When a freestanding HfO₂ membrane with (001) faces and 6 cation layers, derived from the polar oIII polymorph (Pca2_1) (polar axis c, 1×2 cell, with 2 × (OH⁻ added on the positive face and H⁺ added on the negative face), doped with 1 Al for Hf and 1 F for O per 52 Å² cell, dopants in the middle layers) is calculated with PBEsol on r2SCAN+rVV10 geometries (remark: not checked against measurements), the solution energy (taking up corundum and HF and giving off monoclinic HfO2 and H2O) is 0.042 eV per Al. When a free-standing (-111) film of 6 cation layers cut from monoclinic (P21/c) ZrO2 (bare, doped with 1 Al for Zr and 1 interstitial H per 44 Å² cell, dopants in the middle layers) is calculated with LDA on r2SCAN+rVV10 geometries (remark: not checked against measurements), the solution energy (corundum and H₂O consumed, monoclinic ZrO₂ formed) is 0.979 eV per Al and the absolute change on doping in the vacuum-level difference between the two faces is 0.21 eV.